{"formula": "GaTi2C MAX phase", "case": "dilute-limit Si incorporation", "xc": "DFT (PBEsol)", "heat of solution of Si on C's site [eV]": 1.58, "heat of solution of Si on C's site at saturation [eV]": 3.10, "change of volume by one atom of Si on C's site [Å³]": 11.6}
{"formula": "V3Ti2C4", "sg": "No. 12", "case": "dilute-limit Si incorporation", "xc": "r2SCAN meta-GGA", "heat of solution of Si on C's site [eV]": 2.56, "heat of solution of Si on C's site at saturation [eV]": 3.63, "change of volume by one atom of Si on C's site [Å³]": 10.6}
{"formula": "Ta2HfC2", "sg": "No. 71", "case": "dilute-limit Si incorporation", "xc": "r2SCAN meta-GGA", "heat of solution of Si on C's site [eV]": 2.26, "heat of solution of Si on C's site at saturation [eV]": 3.62, "change of volume by one atom of Si on C's site [Å³]": 12.0}